Computed values

## Ag2SnBiTe4 in Imma, No. 74, Imma order with 62% unlike pairs
PET-MAD-S 1.6 (machine-learned potential) results
energy of formation: -0.1 eV/atom

## MoWCoNi2Si4 in C2, C2 order with 0% unlike pairs
PBEsol results
energy of formation: -0.2 eV/atom

## NaBa2Fe2N3 in C2/c, No. 15
MACE-MPA-0 (machine-learned potential) results
energy of formation: -0.4 eV/atom

## Co6InSb in P4/mmm, No. 123
r²SCAN results
remark: doubtful
energy of formation: 0.2 eV/atom

## Nb6FePd in Pm-3, No. 200
r²SCAN results
energy of formation: 0.0 eV/atom

## Li2BeSiTe4 in Ama2
LDA results
remark: doubtful: it includes the strain energy of another functional's geometry
energy of formation: -0.3 eV/atom

## Ba2Y2Sn2O in I4/mmm
PBEsol results
energy of formation: -1.5 eV/atom

## TiTaV2O6 in R3
BEEF-vdW results
remark: doubtful: it includes the strain energy of another functional's geometry
energy of formation: -2.5 eV/atom

## Hf3PtCu2Zn3 in P-62m, No. 189
WC results
remark: doubtful: it includes the strain energy of another functional's geometry
energy of formation: -0.4 eV/atom

## NbCo2NiSi5 in P3m1, No. 156
OFR2 results
remark: doubtful: it includes the strain energy of another functional's geometry
energy of formation: -0.5 eV/atom

## K2NiF4-type Ca2SiO4
RPA@r²SCAN results
remark: doubtful: it includes the strain energy of another functional's geometry
energy of formation: -3.2 eV/atom
lab value: Ca2SiO4 (β, P21/c): formation enthalpy -2310 kJ/mol (298 K)

## Zr2FeCo2 in Immm
PBEsol results
energy of formation: -0.3 eV/atom

## In2Al4N3Sb3 in P3m1, No. 156
r²SCAN results
energy of formation: -0.3 eV/atom

## Ga5Al2P5Sb2 in R3m
vdW-DF-cx results
remark: doubtful: it includes the strain energy of another functional's geometry
energy of formation: -0.3 eV/atom

## Mo2CoPt2CuAl2 in P-4m2
r²SCAN results
remark: doubtful: a missing or small moment may come from starting with too little spin, or none
energy of formation: -0.2 eV/atom

## LaYNi4Ga2 in P-6m2, No. 187
r²SCAN results
energy of formation: -0.5 eV/atom

## Sn3Zn2CdSe3Te3 in P31m
PET-MAD-S 1.6 (machine-learned potential) results
energy of formation: -0.5 eV/atom

## In5GaP6 in C2/m, No. 12
GAM results
energy of formation: 0.3 eV/atom

## Sc2CuIn3 in P3m1, No. 156
PBEsol results
energy of formation: -0.4 eV/atom

## W5Cu in P4/mmm
PBEsol results
energy of formation: 0.2 eV/atom

## Cu2InSn in Pmc21, No. 26
r²SCAN+SOC results
remark: doubtful: it includes the strain energy of another functional's geometry
energy of formation: 0.1 eV/atom

## IrRhNi4Al6 in I4mm, No. 107
optB88-vdW results
energy of formation: -0.8 eV/atom

## MnFeSn in Pnma, No. 62
PBEsol results
energy of formation: 0.1 eV/atom

## Cu6PbWSe8 in F-43m, No. 216
SG4 results
energy of formation: -0.2 eV/atom

## TiMoGe4 in F222, No. 22
LDA results
remark: doubtful: it includes the strain energy of another functional's geometry
energy of formation: -0.3 eV/atom

## Pd5PbGe in P4/mmm, No. 123
PBEsol results
energy of formation: -0.4 eV/atom

## Ag2Cu5 in R-3m, No. 166
HSE06 results
energy of formation: 0.1 eV/atom

## Pb2Cd2SeTe3 in I4/mmm, No. 139
PET-MAD-S 1.6 (machine-learned potential) results
energy of formation: -0.5 eV/atom

## Mg3Cu2O5 in Immm, No. 71
r²SCAN results
energy of formation: -1.8 eV/atom

## Pb2ZnNSb in P21/m
PBEsol results
energy of formation: 0.2 eV/atom

## VCrGaC in P-3m1, No. 164
PBEsol results
energy of formation: -0.4 eV/atom

## TiV2Ge2 in P4/mbm, No. 127
r²SCAN results
energy of formation: -0.4 eV/atom